Simulation summary

When HfZrO [P21/c] is calculated with r2SCAN meta-GGA, the spectral reflectance R(λ) at 450 nm is 47 %, the spectral reflectance R(λ) at 550 nm is 46 %, the spectral reflectance R(λ) at 633 nm is 46 % and the spectral reflectance R(λ) at 650 nm is 47 %.
When Y3CuAg2 [P4/mmm] is calculated with r2SCAN meta-GGA, the spectral reflectance R(λ) at 450 nm is 35 %, the spectral reflectance R(λ) at 550 nm is 39 %, the spectral reflectance R(λ) at 633 nm is 52 % and the spectral reflectance R(λ) at 650 nm is 54 %.
When MgNiPd2 [P4/mmm] is calculated with r2SCAN meta-GGA, the spectral reflectance R(λ) at 450 nm is 57 %, the spectral reflectance R(λ) at 550 nm is 61 %, the spectral reflectance R(λ) at 633 nm is 67 % and the spectral reflectance R(λ) at 650 nm is 68 %.
When SrNiZn2 [R-3m] is calculated with r2SCAN meta-GGA, the spectral reflectance R(λ) at 450 nm is 58 %, the spectral reflectance R(λ) at 550 nm is 59 %, the spectral reflectance R(λ) at 633 nm is 57 % and the spectral reflectance R(λ) at 650 nm is 58 %.
When Mg2InGa8 [P4/mmm] is calculated with r2SCAN meta-GGA, the spectral reflectance R(λ) at 450 nm is 85 %, the spectral reflectance R(λ) at 550 nm is 85 %, the spectral reflectance R(λ) at 633 nm is 85 % and the spectral reflectance R(λ) at 650 nm is 85 %.
When Hf3ZrMn2 [P4/mmm] is calculated with r2SCAN meta-GGA, the spectral reflectance R(λ) at 450 nm is 52 %, the spectral reflectance R(λ) at 550 nm is 55 %, the spectral reflectance R(λ) at 633 nm is 59 % and the spectral reflectance R(λ) at 650 nm is 60 %.
We ran r2SCAN meta-GGA on La4Al [I4/m] and found that its spectral reflectance R(λ) at 450 nm is 71 %, its spectral reflectance R(λ) at 550 nm is 70 %, its spectral reflectance R(λ) at 633 nm is 69 % and its spectral reflectance R(λ) at 650 nm is 69 %.
When Ta4WRh [P4/mmm] is calculated with r2SCAN meta-GGA, the spectral reflectance R(λ) at 450 nm is 53 %, the spectral reflectance R(λ) at 550 nm is 60 %, the spectral reflectance R(λ) at 633 nm is 64 % and the spectral reflectance R(λ) at 650 nm is 64 %.
We ran r2SCAN meta-GGA on Cu2Au6Zn [C2/m] and found that its spectral reflectance R(λ) at 450 nm is 49 %, its spectral reflectance R(λ) at 550 nm is 65 %, its spectral reflectance R(λ) at 633 nm is 81 % and its spectral reflectance R(λ) at 650 nm is 84 %.
When Ni3Pt2Al4 [C2/m] is calculated with r2SCAN meta-GGA, the spectral reflectance R(λ) at 450 nm is 43 %, the spectral reflectance R(λ) at 550 nm is 49 %, the spectral reflectance R(λ) at 633 nm is 55 % and the spectral reflectance R(λ) at 650 nm is 56 %.
We ran r2SCAN meta-GGA on NiRh2Se4 [C2/m] and found that its spectral reflectance R(λ) at 450 nm is 46 %, its spectral reflectance R(λ) at 550 nm is 49 %, its spectral reflectance R(λ) at 633 nm is 51 % and its spectral reflectance R(λ) at 650 nm is 51 %.
When Sc3Ga2Al4 [C2/m] is calculated with r2SCAN meta-GGA, the spectral reflectance R(λ) at 450 nm is 51 %, the spectral reflectance R(λ) at 550 nm is 49 %, the spectral reflectance R(λ) at 633 nm is 55 % and the spectral reflectance R(λ) at 650 nm is 56 %.
When Sr2Pd2Sn3 [C2/m] is calculated with r2SCAN meta-GGA, the spectral reflectance R(λ) at 450 nm is 49 %, the spectral reflectance R(λ) at 550 nm is 53 %, the spectral reflectance R(λ) at 633 nm is 52 % and the spectral reflectance R(λ) at 650 nm is 53 %.
When MgZrGaAl [Pmmm] is calculated with r2SCAN meta-GGA, the spectral reflectance R(λ) at 450 nm is 53 %, the spectral reflectance R(λ) at 550 nm is 54 %, the spectral reflectance R(λ) at 633 nm is 50 % and the spectral reflectance R(λ) at 650 nm is 50 %.
When Sr2RuRh3Si4 [P-4m2] is calculated with r2SCAN meta-GGA, the spectral reflectance R(λ) at 450 nm is 40 %, the spectral reflectance R(λ) at 550 nm is 43 %, the spectral reflectance R(λ) at 633 nm is 45 % and the spectral reflectance R(λ) at 650 nm is 45 %.
When Sr2Zn3 [Cmcm] is calculated with r2SCAN meta-GGA, the spectral reflectance R(λ) at 450 nm is 63 %, the spectral reflectance R(λ) at 550 nm is 71 %, the spectral reflectance R(λ) at 633 nm is 70 % and the spectral reflectance R(λ) at 650 nm is 70 %.
We ran r2SCAN meta-GGA on ZrTi4 [I4/m] and found that its spectral reflectance R(λ) at 450 nm is 52 %, its spectral reflectance R(λ) at 550 nm is 54 %, its spectral reflectance R(λ) at 633 nm is 57 % and its spectral reflectance R(λ) at 650 nm is 58 %.
We ran r2SCAN meta-GGA on Co7Pd [P-6m2] and found that its spectral reflectance R(λ) at 450 nm is 69 %, its spectral reflectance R(λ) at 550 nm is 69 %, its spectral reflectance R(λ) at 633 nm is 68 % and its spectral reflectance R(λ) at 650 nm is 67 %.
We ran r2SCAN meta-GGA on Mg4Ag3In [P4/mmm] and found that its spectral reflectance R(λ) at 450 nm is 83 %, its spectral reflectance R(λ) at 550 nm is 82 %, its spectral reflectance R(λ) at 633 nm is 82 % and its spectral reflectance R(λ) at 650 nm is 82 %.
We ran r2SCAN meta-GGA on La4NiGa12 [Im-3m] and found that its spectral reflectance R(λ) at 450 nm is 67 %, its spectral reflectance R(λ) at 550 nm is 70 %, its spectral reflectance R(λ) at 633 nm is 68 % and its spectral reflectance R(λ) at 650 nm is 68 %.
When Ni5Ga2Sn [I4/mmm] is calculated with r2SCAN meta-GGA, the spectral reflectance R(λ) at 450 nm is 41 %, the spectral reflectance R(λ) at 550 nm is 56 %, the spectral reflectance R(λ) at 633 nm is 61 % and the spectral reflectance R(λ) at 650 nm is 61 %.
When TbNiSi2 [Cmcm] is calculated with r2SCAN meta-GGA, the spectral reflectance R(λ) at 450 nm is 46 %, the spectral reflectance R(λ) at 550 nm is 50 %, the spectral reflectance R(λ) at 633 nm is 49 % and the spectral reflectance R(λ) at 650 nm is 48 %.
When TaFeB4 [P6/mmm] is calculated with r2SCAN meta-GGA, the spectral reflectance R(λ) at 450 nm is 56 %, the spectral reflectance R(λ) at 550 nm is 51 %, the spectral reflectance R(λ) at 633 nm is 52 % and the spectral reflectance R(λ) at 650 nm is 53 %.
We ran r2SCAN meta-GGA on CeZnGeO [P4/nmm] and found that its spectral reflectance R(λ) at 450 nm is 22 %, its spectral reflectance R(λ) at 550 nm is 44 %, its spectral reflectance R(λ) at 633 nm is 55 % and its spectral reflectance R(λ) at 650 nm is 56 %.
We ran r2SCAN meta-GGA on Cu2SnSe2S [Cmc21] and found that its spectral reflectance R(λ) at 450 nm is 27 %, its spectral reflectance R(λ) at 550 nm is 28 %, its spectral reflectance R(λ) at 633 nm is 35 % and its spectral reflectance R(λ) at 650 nm is 36 %.
We ran r2SCAN meta-GGA on Mg2Pd2CuZn5 [P4/mbm] and found that its spectral reflectance R(λ) at 450 nm is 68 %, its spectral reflectance R(λ) at 550 nm is 80 %, its spectral reflectance R(λ) at 633 nm is 82 % and its spectral reflectance R(λ) at 650 nm is 82 %.
When InGa2Sn2 [P4/mbm] is calculated with r2SCAN meta-GGA, the spectral reflectance R(λ) at 450 nm is 87 %, the spectral reflectance R(λ) at 550 nm is 86 %, the spectral reflectance R(λ) at 633 nm is 86 % and the spectral reflectance R(λ) at 650 nm is 86 %.
When Y2TiPt2In3 [Amm2] is calculated with r2SCAN meta-GGA, the spectral reflectance R(λ) at 450 nm is 57 %, the spectral reflectance R(λ) at 550 nm is 62 %, the spectral reflectance R(λ) at 633 nm is 61 % and the spectral reflectance R(λ) at 650 nm is 61 %.
We ran r2SCAN+rVV10 on Ta2CSb2 [R-3m] and found that its spectral reflectance R(λ) at 450 nm is 49 %, its spectral reflectance R(λ) at 550 nm is 53 %, its spectral reflectance R(λ) at 633 nm is 51 % and its spectral reflectance R(λ) at 650 nm is 51 %.
We ran r2SCAN meta-GGA on HfZr3C3N [R3m] and found that its spectral reflectance R(λ) at 450 nm is 37 %, its spectral reflectance R(λ) at 550 nm is 37 %, its spectral reflectance R(λ) at 633 nm is 30 % and its spectral reflectance R(λ) at 650 nm is 28 %.
When Pd4Ge3Si [Pm] is calculated with r2SCAN meta-GGA, the spectral reflectance R(λ) at 450 nm is 54 %, the spectral reflectance R(λ) at 550 nm is 54 %, the spectral reflectance R(λ) at 633 nm is 53 % and the spectral reflectance R(λ) at 650 nm is 53 %.
When LiPtGa2 [Fm-3m] is calculated with r2SCAN meta-GGA, the spectral reflectance R(λ) at 450 nm is 43 %, the spectral reflectance R(λ) at 550 nm is 46 %, the spectral reflectance R(λ) at 633 nm is 58 % and the spectral reflectance R(λ) at 650 nm is 60 %.